tetragonal Y5Zn2Bi (#140), Zr substituting for Y (14-fold site), 1 out of 20 by LDA (remark: doubtful: it includes the strain energy of another functional's geometry) -> substitutional energy 0.66 eV